When an ordered monolayer of the amine C10H6F17N (R-NH2 → RNH2*, R = 1H,1H,2H,2H-perfluorodecyl) on (-111) face of bare monoclinic HfO2 (areal density 3.44 nm⁻², 3-molecule supercell) is calculated with r2SCAN+rVV10 on rev-vdW-DF2 geometries (remark: this kind of calculation missed its lab check; such changes were mostly too negative), the work function change upon coating (vacuum level shift, no band bending) is -1.27 eV. We ran r2SCAN+rVV10 on rev-vdW-DF2 geometries on an ordered monolayer of the alcohol C18H38O (R-OH → RO* + ½ H2, R = octadecyl) on clean molybdenum (110) surface (areal density 3.58 nm⁻², 1-molecule supercell) (remark: this kind of calculation missed its lab check; such changes were mostly too negative) and found that its work-function modification Δϕ due to the coating is -1.87 eV.